{"formula": "reaction Ru(CH2CHCH2)2(cod)* + O* → Ru(CH2CHCH2)(cod)* + CH2CHCH2O* on Ru(0001)", "case": "cod: 1,5-cyclooctadiene", "xc": "harmonic transition-state theory on RPBE//rev-vdW-DF2", "remark": "only an estimate, as no saddle converged", "log10 of the forward rate constant in site⁻¹ s⁻¹ at 200 °C and unit coverages": -3.6, "log10 of the forward rate constant in site⁻¹ s⁻¹ at 300 °C and unit coverages": -0.8, "log10 of the forward rate constant in site⁻¹ s⁻¹ at 400 °C and unit coverages": 1.2, "log₁₀(k_−1/s⁻¹), reverse step, per site with θ = 1 for each reacting adsorbate, T = 300 °C": -6.4}
{"formula": "splitting of RuH2(PF3)3* into RuH2(PF3)2* and PF3* on the RuAl(100) surface with aluminum as the outermost layer", "xc": "harmonic transition-state theory on r2SCAN+rVV10//rev-vdW-DF2", "remark": "the same calculation in rev-vdW-DF2 missed its lab check on barriers", "log10(k_1/s⁻¹), forward step, T = 200 °C": 8.5, "log10(k_1/s⁻¹), forward step, T = 300 °C": 9.3, "log10(k_1/s⁻¹), forward step, T = 400 °C": 9.9}
{"formula": "rock salt-type GaN:Zn,Mo (12.5% Zn, 4.17% Mo, relative to all cations)", "case": "relaxed lattice parameters and positions (zero stress), one Ga40Zn6Mo2N48 SQS, no configurational averaging", "xc": "r2SCAN+rVV10", "volume/cation [Å³]": 19.06}
{"formula": "monoclinic ZrO2", "sg": "P21/c", "case": "Cu on Zr's site, charge -2, spin 1/2, about C1 symmetry, nucleus: Cu with 4 O at 1.91 to 2.10 Å, part of the defect and with the most spin", "xc": "DD-PBE0 on HSE06 geometries", "remark": "transition-metal guests' couplings missed their lab check; much of the isotropic part may be the PAW potential's error; the orbital term is left out, and may be large", "A_iso(⁶³Cu) [MHz]": -303}
{"formula": "Mo2N", "sg": "I41/amd, tetragonal", "case": "Ag in an interstitial position", "xc": "optB86b-vdW on r2SCAN geometries", "remark": "not checked against measurements; the host's order may not be its lowest; the perfect host can distort, which makes this less sure; a lower, rearranged form of the interstitial may be missing", "Ag defect formation energy (reference: elemental bulk Ag) [eV]": 5.48}
{"formula": "SiHF2(ads) → SiHF(ads) + F(ads) on Ni-terminated δ-Ni2Si(100) (axes b < a < c)", "xc": "RPBE//rev-vdW-DF2", "E_a from the adsorbed reactant [eV]": 1.18}
{"formula": "amorphous In-Ga-Zn oxide (In:Ga:Zn = 1:1:4)", "case": "O atom (bonded to 1 Ga and 2 Zn; 3.23 Å from the defect) at an O vacancy (charge 0; the missing O was bonded to 4 Zn; nearest metals Zn at 1.7 Å, Zn at 1.8 Å, Zn at 2.0 Å, Zn at 2.1 Å and Zn at 2.8 Å)", "xc": "HSE06 on r2SCAN geometries", "remark": "such values missed their lab check; a learned potential made the glass", "¹⁷O quadrupole coupling C_Q (eQV_zz/h) [MHz]": 4.13}
{"formula": "H2S adsorbed on fluorinated hexagonal La2O3(0001), with 15.0 F per nm²", "case": "not dissociated, surface concentration 0.83E14 cm-2", "xc": "r2SCAN+rVV10", "remark": "one of several forms of this termination; the surface is metastable, as it has a lower form", "net charge of the adsorbed species by Bader partitioning [e]": 0.07, "vacuum-level change caused by the adsorbate [eV]": -0.37}
{"formula": "P42/nmc HfO2 containing 6.25 cation% Y, 6.25 cation% Gd and compensating vacancies on 3.12% of O sites", "case": "relaxed lattice parameters and positions (zero stress), one Hf28Y2Gd2O62 SQS, no configurational averaging", "xc": "r2SCAN+rVV10", "remark": "the tetragonal cell is distorted, and is tetragonal only on average", "calculated density [g/cc]": 10.046, "effective frequency of the polar lattice vibrations [cm⁻¹]": 245}
{"formula": "surface-bound CH3CHCH2 on silicon-terminated tetragonal MoSi2(112)", "xc": "rev-vdW-DF2", "remark": "this method missed its lab check", "E_ad (negative = bound) [eV]": -1.26, "formation energy relative to CH4(g) and H2(g) [eV]": 1.57}
{"formula": "perovskite-phase SrTiO3", "case": "(111) film at +0.5% biaxial strain, space group Cc, pseudocubic axes a ≤ b ≤ c, single domain at 0 K and fixed strain", "xc": "LDA", "remark": "the same calculation in r2SCAN+rVV10 missed its lab check; functionals disagree on how polar it is; seems to include a switch that may be irreversible; the cell is polar, so this may be a frozen ferroelectric's response; omits the quantum motion that keeps real SrTiO3 non-polar", "large-signal ε_r (E ⊥ film plane, ±1 MV/cm)": 285, "P_ind normal to the film (E = 1 MV/cm, stiffer sense) [μC/cm2]": 17.75, "capacitive energy density at 1 MV/cm (E ⊥ film plane, stiffer bias direction) [J/cm³]": 5.94}
{"formula": "4H-SiC", "case": "P substituting for Si, 4H polytype, charge state +1, C_3v symmetry", "xc": "RPBE at r2SCAN's lattice", "average distance between the defect P atom and 4 neighboring C atoms [Å]": 1.823}
{"formula": "B diffusion into the Al/Sc-terminated Al3Sc(111) surface", "case": "boron coverage 1.1 nm⁻², from the most favorable site on the surface to the most favorable one at most 2.15 Å beneath it", "xc": "RPBE + harmonic transition-state theory on rescaled rev-vdW-DF2 geometries and vibrations", "remark": "not checked against measurements", "decadic logarithm of the 200 °C rate coefficient in s⁻¹": 4.8, "decadic logarithm of the 300 °C rate coefficient in s⁻¹": 6.3, "decadic logarithm of the 400 °C rate coefficient in s⁻¹": 7.4}
{"formula": "amorphous In-Ga-Zn oxide (In:Ga:Zn = 2:1:1)", "case": "18 Ga atoms, defect-free, quenched sample 7", "xc": "LAK on r2SCAN geometries", "remark": "such values missed their lab check; a learned potential made the glass", "absolute gallium-71 quadrupolar coupling C_Q averaged over all gallium atoms [MHz]": 17.2, "mean absolute ⁷¹Ga quadrupolar coupling constant C_Q over the 15 sites coordinated by 4 O atoms [MHz]": 17.6, "mean absolute ⁷¹Ga quadrupolar coupling constant C_Q over the 3 sites coordinated by 5 O atoms [MHz]": 15.0}
{"formula": "bare Mo(110) surface", "case": "reaction Mo(C6H6)2 → C12H11Mo* + H* (by C-H scission) at a full inhibitor layer of butanethiol (bound by BuSH → C4H9S* + ½ H2; 5.9 per nm²), 1.54 nm² surface unit cell, gas-phase pressure of 10 Pa", "xc": "transition-state theory on rev-vdW-DF2//r2SCAN+rVV10", "remark": "not checked against measurements; a structure isn't fully relaxed; from a constrained structure, not a true saddle; the inhibitors move aside, over an unknown barrier; with estimated vibrations", "log10 of the fraction of impinging molecules that react at 250 °C": -67.3}
{"formula": "methylated amorphous SiO2 (a model of SiOCH), with 2.8 Si-CH3 and 1.4 OH per nm²", "case": "reaction [C2H3O2]* + Ru(EtCp)2 → EtCp* + [C2H3O2]Ru(EtCp) (Ru(EtCp)2 = bis(ethylcyclopentadienyl)ruthenium) at a full inhibitor layer of acetic acid (bound by AcOH + OH* → C2H3O2* + H2O; 0.7 per nm²), 1.45 nm² cell, gas at 10 Pa", "xc": "transition-state theory on ωB97M-V//r2SCAN+rVV10", "remark": "not checked against measurements; a higher saddle may lie on the way; from a constrained structure, not a true saddle; one patch of a glass that a learned potential made; the slab may have a lower form; with estimated vibrations", "log10 of the site-normalised net rate (s⁻¹) at 150 °C, parallel reactions not considered": -31.5, "log10 of the site-normalised net rate (s⁻¹) at 250 °C, parallel reactions not considered": -25.7, "log10 of the site-normalised net rate (s⁻¹) at 350 °C, parallel reactions not considered": -21.7}
{"formula": "CsCl-type RhAl Σ3 (55-1)/(117)[1-10] asymmetric tilt boundary", "xc": "r2SCAN + Landauer transport", "remark": "this method missed its lab check on pure metals' clean boundaries", "area-specific resistance [fΩ m²]": 4.07, "average reflection probability R for electrons incident from the (55-1) grain [%]": 62.2, "average reflection probability R for electrons incident from the (117) grain [%]": 65.9, "area-normalized Landauer conductance [×10¹⁵ S/m²]": 0.1573}
{"formula": "aluminum-doped HfO2 in the polar Pca2_1 phase, Al on 6.25% of cation sites with compensating V_O on 1.56% of O sites", "case": "epitaxial constraint: polar phase (111), biaxial strain -1%, orientation of lowest energy for this phase, 1 SQS, Hf30Al2O63", "xc": "HSE06 on r2SCAN+rVV10 geometries", "remark": "not checked against measurements", "computed energy band gap (counting any defect levels) [eV]": 5.51}
{"formula": "zircon-type HfSiO4", "case": "oxygen–silicon divacancy, charge -3, spin 1/2, about Cs symmetry, nucleus: Hf with 7 O at 1.98 to 2.37 Å, 3.64 Å from the atom with the most spin", "xc": "HSE06", "Voronoi spin population of the atom [electrons]": 0.194, "site-projected net spin of s character (PAW sphere) [electrons]": 0.003, "p contribution to the site's PAW-sphere spin magnetisation [electrons]": 0.005, "d-orbital spin population in the atom's PAW sphere [electrons]": 0.099}
{"formula": "gas-phase dissociative ionization e⁻ + MoCp2F → MoCp2 + F⁺ + 2 e⁻", "xc": "ωB97M-V//ωB97X-D3(BJ)", "remark": "not checked against measurements", "thermochemical threshold E_th(0 K) [eV]": 21.91}
{"formula": "gaseous PdF2", "case": "name: palladium difluoride", "xc": "r2SCAN-D4//ωB97X-D3(BJ)", "remark": "not checked against measurements", "vertical detachment energy (VDE) of the anion [eV]": 3.48}
{"formula": "PdNiGe", "sg": "P4/nmm, tetragonal", "case": "r²SCAN geometry", "xc": "HSE06 + Boltzmann transport with a constant mean free path", "remark": "not checked against measurements", "orbital MR (B ⊥ I, Bλ = 100 T nm, three-axis average) [%]": 1.3, "orbital MR (B ⊥ I, Bλ = 1000 T nm, three-axis average) [%]": 48, "orbital contribution to the longitudinal magnetoresistance at Bλ = 100 T nm, averaged over x, y and z [%]": 0.95, "orbital contribution to the longitudinal magnetoresistance at Bλ = 1000 T nm, averaged over x, y and z [%]": 29}
{"formula": "gaseous AlH(OtBu)⁺", "case": "singlet, rearranged, cation of: (tert-butoxo)hydridoaluminium", "xc": "ωB97X-D3(BJ)", "stockholder (Hirshfeld) charge on Al [e]": 0.86}
{"formula": "hydroxylated wz-ZnO(0001) (5.6 μ-OH nm⁻²)", "case": "surface Zn atom (bonded to 4 O; 1.2 Å below the adsorbate-free surface's top heavy atom; one of 3 alike) beside the adsorbed product of the step O-H* + GaEt3 → O-GaEt2* + C2H6, adsorption density 0.92 nm⁻²", "xc": "r2SCAN ΔSCF on r2SCAN+rVV10 geometries", "remark": "its lab check passed, but had no case like this; the slab has an unscreened polarization field; the slab's own field lowers the top's lines by roughly 0.2 eV against the substrate's; its calibration, in a metal, may not carry over; the product may have lower forms", "Zn 2p3/2 core ionization energy (relative to the vacuum level of the surface with no adsorbate, calibrated using one experimental peak) [eV]": 1024.64}
{"formula": "HfO2(-111) (monoclinic, hydroxylated, terminal OH 2.3/nm², bridging OH 2.3/nm²)", "case": "band of the Hf-O stretch of O bonded to Hf and Si (mixed with the skeletal bend at Si bonded to three C and O; one mode per cell) at the reacting site after the step O-H* + SiMe3Cl → O-SiMe3* + HCl, in-plane cell area of 1.3 nm²", "xc": "rev-vdW-DF2", "remark": "not checked against measurements; the product may have lower forms; less sure, as it couples to atoms that were held", "per-cell infrared absorption intensity for light polarized normal to the surface [km/mol]": 7.1}
{"formula": "bare W(110)", "case": "reaction Ru(acac)2(CO)2 → C12H13O6Ru* + H* (by C-H scission; Ru(acac)2(CO)2 = bis(acetylacetonato)dicarbonylruthenium), 1.48 nm² cell, gas at 10 Pa", "xc": "transition-state theory on optB88-vdW//r2SCAN+rVV10", "remark": "r2SCAN+rVV10 missed its lab check on sticking probabilities; a lower path may exist; assumes that the H is carried off; crowded by its periodic images; the adsorbed molecule has a nearly broken bond", "log10 of the site-normalised net rate (s⁻¹) at 150 °C, parallel reactions not considered": -2.7, "log10 of the site-normalised net rate (s⁻¹) at 250 °C, parallel reactions not considered": 0.4, "log10 of the site-normalised net rate (s⁻¹) at 350 °C, parallel reactions not considered": 2.5, "log10 of the site-normalised net rate (s⁻¹) at 450 °C, parallel reactions not considered": 3.7}
{"formula": "Σ9 (221)[1-10] symmetric tilt grain boundary in CsCl-type NiAl", "case": "pulled along its normal at 0 K with the lateral lattice held, 56-site bicrystal 4.0 Å across at its narrowest with boundaries 14 Å apart, 450 eV cutoff, strain counted from the clean bicrystal's length", "xc": "r2SCAN", "remark": "a lower structure of the boundary may exist; not fully relaxed", "maximum void radius under 21% tensile strain, atomic radii not subtracted [Å]": 2.8, "largest lateral slip between neighbouring atoms (at 21% strain) [Å]": 1.4}
{"formula": "calcium-doped HfO2 in the polar Pca2_1 phase, Ca on 6.25% of cation sites with compensating V_O on 3.12% of O sites", "case": "film orientation (001), biaxial strain -2%, alloy model: one Hf30Ca2O62 SQS, domain state: single, tensor axes: 1 = long axis, 3 = P direction from the fluorite reference", "xc": "r2SCAN", "remark": "not checked against measurements", "piezoelectric tensor component e33 [C m⁻²]": -0.52, "piezoelectric tensor component e31 [C m⁻²]": -0.56, "piezoelectric tensor component e32 [C m⁻²]": -1.42, "piezoelectric tensor component e15 [C m⁻²]": -0.01, "piezoelectric tensor component e24 [C m⁻²]": 0.64}
{"formula": "ZrO2 (polar orthorhombic, Pca2_1) co-doped with Al on 6.25% and Gd on 6.25% of cation sites, with charge-compensating vacancies on 3.12% of the O sublattice", "case": "zero stress, single Zr28Al2Gd2O62 SQS, single domain, axis 1 ∥ long axis, axis 3 ∥ P (fluorite reference)", "xc": "r2SCAN+rVV10", "remark": "not checked against measurements; a more distorted form of the stress-free polar phase is lower", "piezoelectric tensor component e33 [C m⁻²]": -2.04, "piezoelectric tensor component e31 [C m⁻²]": -1.66, "piezoelectric tensor component e32 [C m⁻²]": -1.66, "piezoelectric tensor component e15 [C m⁻²]": -0.20, "piezoelectric tensor component e24 [C m⁻²]": 0.81}
{"formula": "clean alpha-phase Al2O3(0001) substrate after HfI4 adsorption", "case": "not dissociated, surface concentration 0.73E14 cm-2", "xc": "r2SCAN+rVV10", "remark": "at best metastable, as a reacted form is lower in r2SCAN+rVV10", "net charge of the adsorbed species by Bader partitioning [e]": -0.21, "vacuum-level change caused by the adsorbate [eV]": 0.52}
{"formula": "F⁻ attack on a Ga(OH)2(H2O)-OGa(OH)2(H2O) cluster representing Ga2O3 with Ga–O bond rupture in aqueous medium", "case": "3 additional explicit water molecules, 1 M etchant, pathway in which the metal first binds the incoming group", "xc": "LC-ωPBE-D3(BJ)/SMD//B3LYP-D4", "remark": "this method missed its lab check; the metal has fewer neighbors than in many solids, so may react far more easily than its film; the metal may hold too few waters; ωB97M-V's barriers on metals are below measured ones; forms with a further bridge, which can be much lower, were left out", "activation free energy at 25 °C (largest rise from the reactants or any earlier minimum) [kJ/mol]": 38.0, "log10 of the Eyring rate constant per bond (s⁻¹) at 25 °C and 1 M etchant": 6.1}
{"formula": "reaction Ta(N(CH3)2)3(NH)* → Ta(HN(CH3)2)(N(CH3)2)2N* on N-terminated ε-TaN(10-11)", "xc": "r2SCAN+rVV10//rev-vdW-DF2", "remark": "the same calculation in rev-vdW-DF2 missed its lab check", "E_a from the adsorbed reactant [eV]": 1.39}